Simulation summary

Task: estimate the r2SCAN result for PtZn8 (I4/mmm).
Answer: Vzz(Pt) 4.15 ×10²¹ V/m² and (Vxx − Vyy)/Vzz at the Pt site 0.00

Q: What does r2SCAN give for rhombohedral La2Rh3Ir (R-3m, rhombohedral)?
A: The Vzz(Ir) is -24.5 ×10²¹ V/m², the (Vxx − Vyy)/Vzz at the Ir site is 0.00, the magnitude of the Ir quadrupole coupling constant is 484 MHz and the highest nuclear quadrupole resonance frequency of iridium is 242 MHz.

Task: estimate the r2SCAN result for hexagonal Mg3RhAu2Ga3 (P-62m, hexagonal).
Answer: Vzz(Au) 20.7 ×10²¹ V/m², (Vxx − Vyy)/Vzz at the Au site 0.00, magnitude of the Au quadrupole coupling constant 274 MHz and highest nuclear quadrupole resonance frequency of gold 137 MHz

Task: estimate the r²SCAN+rVV10 result for PuNCl (R-3m).
Answer: Vzz(N) -0.74 ×10²¹ V/m², (Vxx − Vyy)/Vzz at the N site 0.28, magnitude of the N quadrupole coupling constant 0.366 MHz, highest nuclear quadrupole resonance frequency of nitrogen 0.300 MHz, Vzz(Cl) 2.49 ×10²¹ V/m² and (Vxx − Vyy)/Vzz at the Cl site 0.25

Task: estimate the r2SCAN result for tetragonal IrPdZnSn (I-4m2, tetragonal).
Answer: Vzz(Ir) 8.85 ×10²¹ V/m², (Vxx − Vyy)/Vzz at the Ir site 0.00, magnitude of the Ir quadrupole coupling constant 175 MHz and highest nuclear quadrupole resonance frequency of iridium 87.3 MHz

Task: estimate the r2SCAN result for monoclinic Pd4AuSn (C2/m, monoclinic).
Answer: Vzz(Au) 12.6 ×10²¹ V/m², (Vxx − Vyy)/Vzz at the Au site 0.43, magnitude of the Au quadrupole coupling constant 167 MHz and highest nuclear quadrupole resonance frequency of gold 86.2 MHz

Q: What does r2SCAN give for TaMnIrPt (Pmmm)?
A: The Vzz(Ta) is 4.00 ×10²¹ V/m², the (Vxx − Vyy)/Vzz at the Ta site is 0.63, the magnitude of the Ta quadrupole coupling constant is 307 MHz and the highest nuclear quadrupole resonance frequency of tantalum is 62.9 MHz.

Task: estimate the r²SCAN+rVV10 result for monoclinic Ba6PdAs2 (C2/m, monoclinic).
Answer: Vzz(As) 2.31 ×10²¹ V/m², (Vxx − Vyy)/Vzz at the As site 0.10, magnitude of the As quadrupole coupling constant 17.4 MHz and highest nuclear quadrupole resonance frequency of arsenic 8.69 MHz

Q: What does r2SCAN give for tetragonal NiRhPt (I4mm, tetragonal)?
A: The Vzz(Ni) is -1.02 ×10²¹ V/m², the magnitude of the Ni quadrupole coupling constant is 3.99 MHz and the highest nuclear quadrupole resonance frequency of nickel is 1.99 MHz.

Task: estimate the r2SCAN result for monoclinic Ba8Pd2PtIn (P2/m, monoclinic).
Answer: Vzz(Pt) -10.5 ×10²¹ V/m² and (Vxx − Vyy)/Vzz at the Pt site 0.20

Q: What does r2SCAN give for tetragonal NiPt6Au (P4/mmm, tetragonal)?
A: The Vzz(Au) is 2.24 ×10²¹ V/m² and the (Vxx − Vyy)/Vzz at the Au site is 0.00.

Q: What does r2SCAN give for La3Au2Al7 (R-3m)?
A: The Vzz(Au) is -15.6 ×10²¹ V/m², the (Vxx − Vyy)/Vzz at the Au site is 0.00, the magnitude of the Au quadrupole coupling constant is 206 MHz and the highest nuclear quadrupole resonance frequency of gold is 103 MHz.